First-principles data

formula & case & functional & remark & thermochemical threshold energy at 0 K [eV] \\
\hline
the gas-phase dissociative ionization e⁻ + SnCl3(NiPr2) → SnCl3 + NiPr2⁺ (rearranged) + 2 e⁻ & - & PBE0-D3(BJ)//ωB97X-D3(BJ) & not checked against measurements & 7.54 \\
the gas-phase dissociative electron attachment e⁻ + MgH(iPr) → MgH + iPr⁻ & - & PBE0-D3(BJ)//ωB97X-D3(BJ) & not checked against measurements & 2.37 \\
the gas-phase ion-pair formation e⁻ + IrCp(CO)(NH3) → IrCp(NH3)⁻ (rearranged) + CO⁺ + e⁻ & - & r2SCAN-D4//ωB97X-D3(BJ) & not checked against measurements & 16.65 \\
gas-phase dissociative ionization e⁻ + TiCl3(NMe2) → TiCl2(NMe2) + Cl⁺ + 2 e⁻ & - & ωB97M-V//ωB97X-D3(BJ) & not checked against measurements & 16.92 \\
gas-phase dissociative electron attachment e⁻ + GaMe(OtBu) → Ga(OtBu) + CH3⁻ & - & ωB97M-V//ωB97X-D3(BJ) & not checked against measurements & 0.81 \\
gas-phase dissociative attachment (e + Rh(OH)3 → OH⁻ + Rh(OH)2) & - & PBE0-D3(BJ)//ωB97X-D3(BJ) & not checked against measurements & 1.06 \\
the gas-phase dissociative electron attachment e⁻ + VCp → V⁻ + Cp & - & CCSD(T)//ωB97X-D3(BJ) & not checked against measurements & 3.35 \\
the gas-phase dissociative electron attachment e⁻ + Te(OMe) → Te + OCH3⁻ & - & r2SCAN-D4//ωB97X-D3(BJ) & not checked against measurements & 0.63 \\
gas-phase dissociative ionization e⁻ + Zn(tBu)2 → Zn(tBu)⁺ + tBu + 2 e⁻ & - & B2GP-PLYP-D3(BJ)//ωB97X-D3(BJ) & not checked against measurements & 8.89 \\
gas-phase dissociative electron attachment e⁻ + SiMe3I → SiMe2I⁻ + CH3 & - & r2SCAN-D4//ωB97X-D3(BJ) & not checked against measurements & 1.94 \\
the gas-phase dissociative electron attachment e⁻ + AlCl2(OH2) → AlCl(OH2) + Cl⁻ & - & r2SCAN-D4//ωB97X-D3(BJ) & not checked against measurements & 0.28 \\
gas-phase EI fragmentation SbOCl2 + e⁻ → [SbCl2]⁺ + O + 2e⁻ & - & ωB97M-V//ωB97X-D3(BJ) & not checked against measurements & 11.27 \\
gas-phase dissociative electron attachment e⁻ + AlCl2(OtBu) → AlCl2⁻ + OtBu & - & PBE0-D3(BJ)//ωB97X-D3(BJ) & not checked against measurements & 2.45 \\
electron-impact ion-pair formation of W⁺ and I⁻ from gas-phase WI & - & ωB97M-V//ωB97X-D3(BJ) & not checked against measurements; includes a large, rough spin-orbit shift & 7.51 \\
the gas-phase dissociative electron attachment e⁻ + butyrolactone → C4H5O2⁻ (SMILES O=C1[CH]CCO1) + H & parent molecule: γ-butyrolactone & ωB97M-V//ωB97X-D3(BJ) & not checked against measurements & 2.38 \\
gas-phase dissociative electron attachment e⁻ + SnMe3(NEt2) → SnMe2(NEt2) + CH3⁻ & - & PBE0-D3(BJ)//ωB97X-D3(BJ) & not checked against measurements & 2.79 \\
the gas-phase ion-pair formation e⁻ + TaCl5(NCMe) → TaCl5⁻ + MeCN⁺ + e⁻ & NCMe: acetonitrile & PBE0-D3(BJ)//ωB97X-D3(BJ) & not checked against measurements & 10.14 \\
dissociative attachment process e + AlFBr2 → F⁻ + AlBr2 in the gas phase & - & PBE0-D3(BJ)//ωB97X-D3(BJ) & not checked against measurements & 3.03 \\
gas-phase dissociative electron attachment e⁻ + Mo(NtBu)Me2 → MoMe2⁻ + NtBu & - & B2GP-PLYP-D3(BJ)//ωB97X-D3(BJ) & not checked against measurements; a ground state's spin is unsure & 4.32 \\
dissociative ionization of gaseous COBr2 into CBr2 + O⁺ + 2 e⁻ by electron impact & - & ωB97M-V//ωB97X-D3(BJ) & not checked against measurements; unsure, as CCSD(T) disagrees & 21.09 \\
gas-phase dissociative electron attachment e⁻ + phenol → Ph⁻ + OH & - & PBE0-D3(BJ)//ωB97X-D3(BJ) & not checked against measurements & 3.76 \\
polar dissociation of an isolated Ru(O)H2 molecule by electron impact to isomerized RuH2⁺ and O⁻ & - & r2SCAN-D4//ωB97X-D3(BJ) & not checked against measurements & 11.70 \\
gas-phase dissociative electron attachment e⁻ + Ta(NtBu)(NEt2)3 → Ta(NEt2)3⁻ + NtBu & - & B2GP-PLYP-D3(BJ)//ωB97X-D3(BJ) & not checked against measurements; the double hybrid and the other functionals disagree; spin-contaminated; an electronic state is unsure & 7.07 \\
reaction SnF2(OH)(g) + e⁻ → SnF2⁺(g) + OH⁻(g) + e⁻ & - & PBE0-D3(BJ)//ωB97X-D3(BJ) & not checked against measurements & 10.96 \\